Computed values

| Compound | System | Theory | Remark | Gibbs energy ΔG of the post-reactive complex relative to the reactants at infinite separation (25 °C) [kJ/mol] |
|---|---|---|---|---|
| cleavage of the Si–O bond by H2O2 (O–O bond retained) in water for the Si(OH)F2-OSiH3 cluster model of SiO2 | 3 further explicit waters, etchant at 1 mol/L, associative path | ωB97M-V/C-PCM//B3LYP-D4 | this method missed its lab check | 51.1 |